| compound | space group | system | theory | remark | result |
|---|---|---|---|---|---|
| a rearranged form of amorphous HfO2 with F, after adsorbing 5.0 HF per nm² | - | 1.20 nm² cell | r²SCAN+rVV10 | a rebuilt layer, which a real surface needn't reach; one patch of a glass that a learned potential made | highest occupied energy level in the top half of the slab with respect to vacuum -7.43 eV |
| dissociation of adsorbed SiH$_3$Cl into adsorbed SiH$_3$ and Cl on PF$_3$-precovered Co/Si-terminated CoSi(100) (4.3 PF$_3$/nm²) | - | cell cross-section 1.17 nm^2 | RPBE//rev-vdW-DF2 | - | reverse reaction barrier with respect to separately adsorbed products 1.07 eV; energy of the activated complex relative to the reactant in the gas phase 1.13 eV; TS energy shift, covered minus clean surface, gas-referenced 1.49 eV |
| periclase (MgO) | - | Pd$_{\mathrm{Mg}}$ center, charge -1, spin 1/2, about D4h symmetry, nucleus: Mg with 6 O at 1.92 to 2.13 Å, 4.3 Å from the atom with the most spin, mean of 2 alike | PBEsol on HSE06 geometries | the isotropic part lacks core polarization | ²⁵Mg isotropic hyperfine coupling constant 0.56 MHz; axial component b of the ²⁵Mg hyperfine tensor (A$_∥$ = A$_{iso}$ + 2b) -0.03 MHz |
| an O vacancy with added N near the interface of amorphous SiO2 on amorphous InGaZnO4 (model 2) | - | 1.2 Å into the amorphous InGaZnO4 from interface 1 | TASK | one site in one model; the glass itself may hold the carrier; the defect moves or rebonds away from this site; includes a wider rearrangement of the stack; an unsure charge correction; its depth differs with its charge; the same calculation in HSE06 missed its lab check | (+5/+4) charge transition level above the VBM of amorphous InGaZnO$_4$ 0.73 eV |
| monoclinic Ga1 In1 O4 Zn1 | P2/m | V$_{\mathrm{Ga}}$–Hf$_{\mathrm{In}}$ pair, cation-ordered model, 6-fold O-coordinated In site, mean neighbour distance 2.19 Å, spin moment 1 μB at charge -1 and 0 μB at charge -2 | HISS | this method missed its lab check | ε(2-/-) − E$_v$ 2.01 eV; E$_c$ − ε(2-/-) 2.03 eV |
| a-In-Ga-O (cation ratio In:Ga = 2:1) | - | H atom (of a hydroxyl; nearest O at 0.986 and 2.37 Å; its O has In at 2.09 Å (which has 6 O), In at 2.32 Å (6 O), In at 2.39 Å (7 O)) at interstitial H (charge -1; as a hydroxyl; nearest metals In at 2.1 Å, In at 2.4 Å, In at 2.4 Å, In at 2.7 Å and In at 2.8 Å) | HSE06 on r²SCAN geometries | such values missed their lab check, which had only other elements; a learned potential made the glass; the structure isn't a minimum in HSE06; it may ionize in a larger cell; metals trap two of the electrons, and in HSE06 such forms are almost never as stable as charge +1 | NQCC C_Q for ²H 0.239 MHz; EFG tensor asymmetry 0.08 |
| tetragonal Al3 Ru2 | I4/mmm | Co$_{\mathrm{Al}}$ center, lowest-energy inequivalent site, rich limits bounded by the elemental phases or spontaneous vacancy formation, competing compounds not considered | optB86b-vdW on r²SCAN geometries | not checked against measurements | solution energy of Co under Ru-rich conditions, relative to bulk Co 0.78 eV; solution energy of Co under Al-rich conditions, relative to bulk Co 1.90 eV |
| a-In-Ga-O (cation ratio In:Ga = 3:1) | - | O atom (bonded to 3 In and 1 Ga; 3.79 Å from the defect) at interstitial H (charge -1; as H on metal; nearest metals Ga at 1.6 Å, In at 2.3 Å, In at 3.0 Å, Ga at 3.4 Å and In at 3.5 Å) | HSE06 on r²SCAN geometries | such values missed their lab check; a learned potential made the glass; usually not the lowest form at this charge; includes a lasting rearrangement of the glass | ¹⁷O quadrupolar coupling constant C_Q -3.23 MHz |
| wurtzite AlN | P6$_3$mc | H$_{\mathrm{i}}$–Ti$_{\mathrm{Al}}$ pair, net magnetization 1 μB (q = +1), 0 μB (q = 0), metastable geometry for q = +1 | DD-r²SCAN + one-dimensional multiphonon theory with HSE06 coupling | one charge is never the lowest (negative U); such values missed their lab check badly, and real capture can be far faster | direct nonradiative multiphonon hole capture cross section at T = 300 K, initial charge state 0 4.9e-17 cm² |
| AlN in the NaCl (B1) structure containing 8.33% gallium and 8.33% lutetium on the metal sites | - | σ = 0, single SQS configuration, Al$_{40}$Ga$_4$Lu$_4$N$_{48}$ | HSE06 on r²SCAN+rVV10 geometries | not checked against measurements | valence band edge relative to the wurtzite VBM, with levels aligned at the anions 0.86 eV; conduction band edge position relative to the wurtzite conduction band edge, aligned at the anions 0.35 eV |
| Cl transfer to the surface (Si$_2$Cl$_6$* → SiCl$_2$SiCl$_3$* + Cl*) on the Si-terminated NbSi$_2$(10$\bar{1}$2) slab with a preadsorbed I layer of 5.2 atoms nm⁻² | - | cell cross-section 1.53 nm^2 | harmonic transition-state theory on RPBE//rev-vdW-DF2 | DFT didn't follow the whole path; may be too fast, as any rise to the separated fragments isn't counted; the reactant is unbound in this method, so this means little | 200 °C forward rate constant, log10(k/s⁻¹) -10.3; 300 °C forward rate constant, log10(k/s⁻¹) -6.4; 400 °C forward rate constant, log10(k/s⁻¹) -3.7 |
| SiO$_2$ on (11$\bar{2}$0) 4H-SiC | - | Si atom (bonded to 2 O at 1.76 to 1.79 Å, 1 C at 1.81 Å and 1 Si at 2.31 Å; 2.6 Å from the defect's centre; 0.8 Å into the amorphous SiO2 from the interface) at Si on C's site (charge +2; 0.3 Å into the 4H-SiC from the interface) in a stack | HSE06 ΔSCF | atoms' shifts narrowly missed their lab check; one small model of the interface; includes a wider rearrangement of the stack; atoms move off their sites; the frozen core made Si's shifts 12% too large in test molecules; includes this model's interface dipole; not converged with the cell's size | Si 2p core-level shift (CLS) referenced to the average binding energy inside the 4H-SiC with the defect absent 2.24 eV |